| compound | symmetry | theory | result |
|---|---|---|---|
| Lu3YTeSe5 | P1 | r²SCAN with spin-orbit coupling | conduction-band-edge spin splitting calculated with r²SCAN 0.000 meV; Rashba parameter at the conduction band minimum (r2SCAN) 0.02 eV Å; valley splitting at the valence band maximum (r2SCAN) 0.000 meV |
| kesterite Cu2ZnSiTe4 | - | r²SCAN with spin-orbit coupling | conduction-band-edge spin splitting calculated with r²SCAN 3 meV; Rashba parameter at the conduction band minimum (r2SCAN) 0.26 eV Å; fraction of the CBM spin texture along a single axis (r2SCAN) 69 %; r2SCAN overall share of conduction-band-edge spins along a single axis 35 %; valley splitting at the valence band maximum (r2SCAN) 0.000 meV |